Simulation summary

Compound & Case & Theory & Remark & Solute segregation energy, referenced to a substitutional site in bulk CoSi2 (negative values favour segregation) [eV] \\
\hline
Ru replacing Si at the coincidence-lattice interface between Si-terminated CoSi2(111) and N-terminated TaN(0001) in the WC structure & on the most strongly compressed Si site, 0.86 nm²/solute, 7:12 matched surface cells, rotated 10.9°, TaN strained by -2.2%/-2.2% & r2SCAN meta-GGA & not checked against measurements; an idealized interface, with no sites tried inside the TaN; a lower structure may exist; the clean interface may be only metastable & 0.42 \\